DFT results

O-site N near the a-HfO2/a-In2O3 interface (a-In2O3 side of interface 1, d = 0.6 Å) was studied in r²SCAN (remark: one site in one model; a metastable level in HSE06; the glass itself may hold the carrier; includes a wider rearrangement of the stack; the same calculation in HSE06 missed its lab check), where its thermodynamic charge-state transition energy (+1/0) measured from the valence band top of amorphous In2O3 equals 1.06 eV.